Computed values

CaTi2O4(001) on Cu3PSe4(110) | r2SCAN+rVV10 | closest atomic contact across the interface: 2.91 Å | interfacial dipole: -2.46 eV
Lu(0001) on SrY2O4(100) | r2SCAN+rVV10 | closest atomic contact across the interface: 2.07 Å | interfacial dipole: 2.99 eV
TaNi2(001) on Sb2TeSe2(0001) | r2SCAN+rVV10 | closest atomic contact across the interface: 2.42 Å
NiB(110) on Er2O2Se(01-11) | r2SCAN+rVV10 | closest atomic contact across the interface: 2.03 Å | interfacial dipole: 0.92 eV